PBEsol predicts that Sc5GaN6 (P4/mmm) has a lowest q = 0 optical phonon frequency ν_opt (minus sign if imaginary) of -48.85 cm^-1.
EAM (force field) predicts that AgCu2Al (Fm-3m) has a lowest q = 0 optical phonon frequency ν_opt (minus sign if imaginary) of 143.4 cm^-1.
PBE predicts that D022 tantalum trialuminide ([001] axis strained uniaxially by +2%) has a lowest q = 0 optical phonon frequency ν_opt (minus sign if imaginary) of 148.3 cm^-1.
r²SCAN predicts that W2MoSi6 (C222) (-2.4% (100) biaxial strain) has a lowest q = 0 optical phonon frequency ν_opt (minus sign if imaginary) of 167.7 cm^-1.
MACE-MPA-0 (machine-learned potential) gives TaNb3P4 (Pm) a lowest q = 0 optical phonon frequency ν_opt (minus sign if imaginary) of 61.02 cm^-1.
PBE+D4 gives α-quartz SiO2 (P3221) (+2% biaxial strain in the (0001) plane) a lowest q = 0 optical phonon frequency ν_opt (minus sign if imaginary) of 121.0 cm^-1.
PBE+D3(BJ) gives InGaSeTe (P-6m2) (+3.6% uniaxial strain along [11-20]) a lowest q = 0 optical phonon frequency ν_opt (minus sign if imaginary) of 16.15 cm^-1.
MACE-MPA-0 (machine-learned potential) gives Pb3Ti2ZrO9 (P4/mmm) a lowest q = 0 optical phonon frequency ν_opt (minus sign if imaginary) of -211.4 cm^-1.